{"compound": "β-Si3N4(0001) with 6.0 NH2 and 6.0 NH per nm²", "system": "N atom (in C2H10HfN3; bonded to 2 H and Hf; one of 2 alike) of the adsorbed product of the step N-Hf(NH2)(NMe2)2* + NH3 → N-Hf(NH2)2(NMe2)* + HNMe2 (earlier: Hf(NMe2)4 binds at N-H and loses NMe2 as HNMe2, then NH3 replaces the grafted group's NMe2 with NH2, releasing HNMe2), coverage 0.67 per nm²", "method": "HSE06 ΔSCF on r²SCAN+rVV10 geometries", "remark": "its lab check passed, but had no case like this; the product may have lower forms", "N 1s binding energy (referenced to the vacuum level of the adsorbate-free surface, calibrated to one measured line) [eV]": 401.00, "binding energy offset of the nitrogen 1s photoemission peak from the substrate's own peak [eV]": 0.56}
{"compound": "hydroxylated α-cristobalite SiO2(101) (single silanols, 4.9 OH/nm²)", "system": "N atom (in a molecule with no bond to the surface; bonded to 2 C and Si) of intact adsorbed SiMe2(NMe2)2, coverage 0.61 × 10¹⁴ cm⁻²", "method": "HSE06 ΔSCF on r²SCAN+rVV10 geometries", "remark": "its lab check passed, but had no case like this", "N 1s binding energy (referenced to the vacuum level of the adsorbate-free surface, calibrated to one measured line) [eV]": 403.96}